Calculated properties

At the PBEsol+D3 level, t-Se (+1.6% biaxial strain parallel to (0001)) shows an energy relative to the unstrained cell of 1.990 meV/atom and a mean in-plane stress, positive in tension of 0.807 GPa.